Task: estimate the G0W0@ωB97X-D3(BJ)//ωB97X-D3(BJ) result for gaseous Hf(NMe2)2(OH)2 (name: bis(dimethylamido)dihydroxohafnium) (remark: not checked against measurements).
Answer: ionization energy of occupied level 7, counted from the highest, degenerate levels grouped 12.1 eV, ionization energy of occupied level 8, counted from the highest, degenerate levels grouped 12.8 eV, ionization energy of occupied level 9, counted from the highest, degenerate levels grouped 13.6 eV, ionization energy of occupied level 10, counted from the highest, degenerate levels grouped 14.8 eV, ionization energy of occupied level 11, counted from the highest, degenerate levels grouped 15.2 eV and ionization energy of occupied level 12, counted from the highest, degenerate levels grouped 15.5 eV

Q: What does G0W0@ωB97X-D3(BJ)//ωB97X-D3(BJ) give for gaseous HfCpCl (name: chloro(cyclopentadienyl)hafnium) (remark: not checked against measurements; a ground state's spin is unsure; spin-contaminated)?
A: The ionization energy of occupied level 7, counted from the highest, degenerate levels grouped is 14.3 eV, the ionization energy of occupied level 8, counted from the highest, degenerate levels grouped is 18.1 eV, the ionization energy of occupied level 9, counted from the highest, degenerate levels grouped is 18.6 eV, the ionization energy of occupied level 10, counted from the highest, degenerate levels grouped is 23.1 eV, the ionization energy of occupied level 11, counted from the highest, degenerate levels grouped is 23.7 eV and the ionization energy of occupied level 12, counted from the highest, degenerate levels grouped is 27.6 eV.